DFT results

Compound & Symmetry & Case & Method & Result \\
\hline
rhombohedral ordered LiTa$_{0.5}$Nb$_{0.5}$O$_3$ & R3 & - & PBEsol & lattice constant a 5.201 Å; lattice constant c 14.19 Å; density 5.753 g/cm³; mean distance to the nearest neighbour 1.948 Å; shortest distance from Nb to its first shell of neighbours 1.894 Å; longest distance from Nb to its first shell of neighbours 2.109 Å \\
monoclinic Bi$_4$P$_3$Cl$_3$ & C2/m & ε$_{biax}$ = -1.5% in the (001) plane & PBE+D3(BJ) & lattice constant a 19.05 Å; lattice constant b 3.512 Å; lattice constant c 7.441 Å; density 6.967 g/cm³; mean distance to the nearest neighbour 2.751 Å; shortest distance from P to its first shell of neighbours 2.303 Å \\
tetragonal cesium lead cadmium chloride (Cs$_2$PbCdCl$_6$) & P4/mmm & ε$_{biax}$ = +1% in the (001) plane & PBEsol & lattice constant a 5.529 Å; lattice constant c 10.65 Å; density 4.072 g/cm³; mean distance to the nearest neighbour 2.870 Å; shortest distance from Cl to its first shell of neighbours 2.494 Å; longest distance from Cl to its first shell of neighbours 2.764 Å \\
rhombohedral ordered Si$_{0.5}$Ge$_{0.5}$ & R3m & ε$_{biax}$ = +1% in the (0001) plane & PBEsol & lattice constant a 7.914 Å; lattice constant c 9.564 Å; density 3.869 g/cm³; mean distance to the nearest neighbour 2.392 Å; shortest distance from Si to its first shell of neighbours 2.382 Å; longest distance from Si to its first shell of neighbours 2.416 Å \\